At the r2SCAN level, LaCuSi in P6$_{3}$/mmc shows a phonon energy ħω below which 50% of the resistivity ρ(77 K) arises of 12 meV.
According to PBEsol + SOC, Hf$_{2}$V$_{3}$Co in R$\bar{3}$m has a phonon energy ħω below which 50% of the resistivity ρ(77 K) arises of 15 meV.
At the r2SCAN level, TiP-type HfP shows a phonon energy ħω below which 50% of the resistivity ρ(77 K) arises of 14 meV.
According to r2SCAN, Hf4AlC2S in P-6m2 has a phonon energy ħω below which 50% of the resistivity ρ(77 K) arises of 17 meV.
According to r2SCAN, BaCaMg17 in R3m has a phonon energy ħω below which 50% of the resistivity ρ(77 K) arises of 15 meV.
According to PBEsol, Ca4Pd4Si3 in C2/c has a phonon energy ħω below which 50% of the resistivity ρ(77 K) arises of 12 meV.
At the r2SCAN level, Pd$_{5}$ZnSe in P4/mmm shows a phonon energy ħω below which 50% of the resistivity ρ(77 K) arises of 8.3 meV.
According to PBEsol + SOC, BaPdSb$_{2}$ in Cmcm has a phonon energy ħω below which 50% of the resistivity ρ(77 K) arises of 7.7 meV.
At the r2SCAN level, CaNiAl$_{9}$ in P6$_{3}$/mmc shows a phonon energy ħω below which 50% of the resistivity ρ(77 K) arises of 11 meV.
According to r2SCAN, DyNi2B2C (dysprosium nickel borocarbide) in I4/mmm has a phonon energy ħω below which 50% of the resistivity ρ(77 K) arises of 14 meV.
At the r2SCAN level, AgAl2 in P-3m1 shows a phonon energy ħω below which 50% of the resistivity ρ(77 K) arises of 14 meV.
At the r2SCAN level, Ti$_{3}$N in R$\bar{3}$c shows a phonon energy ħω below which 50% of the resistivity ρ(77 K) arises of 22 meV.
At the PBEsol + SOC level, NbW$_{5}$ in Cmmm shows a phonon energy ħω below which 50% of the resistivity ρ(77 K) arises of 20 meV.
At the r2SCAN level, SrPdSn$_{3}$ in I4mm shows a phonon energy ħω below which 50% of the resistivity ρ(77 K) arises of 8.5 meV.
At the r2SCAN level, Nb$_{2}$Si in I4/mcm shows a phonon energy ħω below which 50% of the resistivity ρ(77 K) arises of 17 meV.
According to r2SCAN, CaPtIn2 in Cmcm has a phonon energy ħω below which 50% of the resistivity ρ(77 K) arises of 10 meV.
According to r2SCAN, SmRh$_{3}$C in Pm$\bar{3}$m has a phonon energy ħω below which 50% of the resistivity ρ(77 K) arises of 14 meV.
At the PBEsol + SOC level, YPtAs in P6$_{3}$/mmc shows a phonon energy ħω below which 50% of the resistivity ρ(77 K) arises of 5.5 meV.
According to r2SCAN, Y$_{5}$SbP$_{4}$ in R$\bar{3}$m has a phonon energy ħω below which 50% of the resistivity ρ(77 K) arises of 14 meV.
According to PBEsol + SOC, Ca2Pt3ZnSi4 in P-4m2 has a phonon energy ħω below which 50% of the resistivity ρ(77 K) arises of 8.5 meV.
At the PBEsol + SOC level, TaNbC$_{2}$ in P4/mmm shows a phonon energy ħω below which 50% of the resistivity ρ(77 K) arises of 17 meV.
At the r2SCAN level, CaGa$_{4}$ in C2/m shows a phonon energy ħω below which 50% of the resistivity ρ(77 K) arises of 8.3 meV.
According to r2SCAN, PtAuAl$_{4}$ in P4/mmm has a phonon energy ħω below which 50% of the resistivity ρ(77 K) arises of 10 meV.
According to r2SCAN, Li$_{4}$Pr$_{3}$Ge$_{4}$ in Immm has a phonon energy ħω below which 50% of the resistivity ρ(77 K) arises of 14 meV.
According to r2SCAN, Ti2C in Fd-3m has a phonon energy ħω below which 50% of the resistivity ρ(77 K) arises of 25 meV.
At the r2SCAN level, Hf$_{3}$N in P6$_{3}$22 shows a phonon energy ħω below which 50% of the resistivity ρ(77 K) arises of 11 meV.
At the r2SCAN level, Co$_{3}$Al$_{9}$Si in P6$_{3}$/mmc shows a phonon energy ħω below which 50% of the resistivity ρ(77 K) arises of 22 meV.
At the r2SCAN level, LuNiAl in P$\bar{6}$2m shows a phonon energy ħω below which 50% of the resistivity ρ(77 K) arises of 11 meV.
At the r2SCAN level, DyPtSi in Pnma shows a phonon energy ħω below which 50% of the resistivity ρ(77 K) arises of 11 meV.
At the PBEsol + SOC level, NbW$_{6}$Mo in P4/mmm shows a phonon energy ħω below which 50% of the resistivity ρ(77 K) arises of 20 meV.
At the r2SCAN level, MoCoB in Pnma shows a phonon energy ħω below which 50% of the resistivity ρ(77 K) arises of 23 meV.
At the PBEsol + SOC level, anti-Th3P4-type La$_{4}$Sb$_{3}$ shows a phonon energy ħω below which 50% of the resistivity ρ(77 K) arises of 9.2 meV.